bare Cu(111), ordered monolayer of C6H6O (R-OH → RO* + ½ H2, R = phenyl), 4.55 molecules per nm², 2 per cell by optB88-vdW on rev-vdW-DF2 geometries (remark: this kind of calculation missed its lab check; such changes were mostly too negative; noisy by about 0.05 eV) => Φ_coated − Φ_uncoated -0.82 eV
gaseous MoS3⁺, doublet, rearranged, cation of: molybdenum trisulfide by ωB97X-D3(BJ) => shortest d(Mo–S) 2.042 Å
underdense amorphous InGaZnO₄ of density 5.53 g/cm³, In atom (bonded to 5 O at 2.05 to 2.43 Å), pristine, quenched model 4 by DFT-r2SCAN (remark: such values missed their lab check, which had only other elements; a learned potential made the glass) => QCC C_Q for In-115 -209 MHz, EFG tensor asymmetry 0.50
lone palladium adatom on suspended monolayer 1H-MoSe₂ with one Mo vacancy and its entire first Se coordination shell of six atoms also vacant by HSE06+rVV10 on r2SCAN+rVV10 geometries (remark: the same calculation in r2SCAN+rVV10 missed its lab check; includes a lasting relaxation of the sheet; the empty opening is metastable) => E_sheet + E_free atom − E_sheet+atom at the most stable site 4.61 eV, ETS (through-sheet penetration, free atom = 0) -3.67 eV, energy at the most stable site relative to an adatom on the pristine sheet -2.54 eV, transition-state energy for passing through the sheet, relative to an adatom on the pristine sheet -1.59 eV
gas-phase dissociative ionization e⁻ + SiF3(hfac) → SiF2(hfac)⁺ + F + 2 e⁻, hfac: hexafluoroacetylacetonato by PBE0-D3(BJ)//ωB97X-D3(BJ) (remark: not checked against measurements) => Eth (thermochemical, 0 K) 12.25 eV
atomic F adsorbed on α-cristobalite SiO2(101) with 4.9 single silanols per nm², adsorbate loading of 0.61 per nm² by RPBE-D3//r2SCAN+rVV10 (remark: the same calculation in r2SCAN+rVV10 missed its lab check; at best metastable, as a reacted form is lower in r2SCAN+rVV10; a bond of the surface opens) => E_slab+ads − E_slab − E_ads,free -1.08 eV, E_ads (vs. ½ F₂) -0.11 eV
3C-SiC (F-43m), Co on C's site, charge +1, Co relaxed off the site, like an interstitial beside a vacancy, no free-carrier scattering, 1e20 defects/cm³ by r2SCAN + T-matrix and Boltzmann transport (remark: this method missed its lab check on dopants that give free carriers; the defect's scattering is probably a little low; may not be converged in the phonon mesh) => κph at T = 200 K 212 W m⁻¹ K⁻¹, κph at T = 400 K 140 W m⁻¹ K⁻¹, κph at T = 600 K 107 W m⁻¹ K⁻¹
non-crystalline In–Ga–Zn oxide with [In]:[Ga]:[Zn] = 1:1:2, 18 In atoms, pristine, quenched model 5 by DFT-r2SCAN (remark: not checked against measurements; a learned potential made the glass) => rms deviation of per-atom initial-state In 1s shifts from their mean 0.17 eV, min. In 1s ΔEB (initial state, vs. mean) -0.29 eV, most positive initial-state In 1s chemical shift from the average binding energy of these indium atoms 0.30 eV
N at the Mo(110)/Ti(0001) coincidence interface, A = 1.05 nm² per solute, coincidence lattice of 15:14 surface meshes, azimuthal rotation 0.4°, Ti strained by 1.4% and -0.6% by DFT-r2SCAN (remark: not checked against measurements; an idealized interface, with no sites tried inside the Ti; the partner has distorted) => solute binding energy at the most stable site relative to an interstitial site in bulk Mo, negative if bound -3.91 eV
Li/Al co-substituted wurtzite ZnO with cation-site fractions of 8.33% Li and 8.33% Al, σ = 0, monodomain, single SQS configuration, Zn₄₀Li₄Al₄O₄₈ by DFT-PBEsol (remark: not checked against measurements) => elastic stiffness constant C11 190 GPa, elastic stiffness constant C12 110 GPa, elastic stiffness constant C13 94 GPa, elastic stiffness constant C33 188 GPa, elastic stiffness constant C44 37 GPa
gas-phase reaction HfCp2Me2 + NH3 → HfCpMe2(NH2) + CpH by PBE0-D3(BJ) => absolute value of the TS imaginary frequency 846 cm^-1, TS N-H bond distance (cleaving bond) 1.501 Å, TS Hf-C bond distance (cleaving bond) 3.825 Å, r‡(C···H), forming 1.279 Å, r‡(Hf···N), forming 2.144 Å
gaseous Mo2O2Cl8 in the saturated vapor over solid Mo2O2Cl8, molecular crystal, space group P-1, 1 formula unit per primitive cell by r2SCAN-D4//rev-vdW-DF2 (remark: the same calculation in rev-vdW-DF2 missed its lab check on differences between like compounds; melting and decomposition are ignored) => yi at T_sat(1 Torr) 5.6e-06